## ErRuAuSn (I-4m2)
DFT-r2SCAN results
remark: doubtful: the cell and its end members may not have kept one structure
mixing energy relative to ErAu2Sn and ErRu2Sn in the Fm-3m structure: 192.9 meV/atom